Calculated properties

gaseous TiCl3(NEtMe), name: trichloro(ethylmethylamido)titanium by ωB97X-D3(BJ) => ∠(Cl–Ti–N)_max 108 deg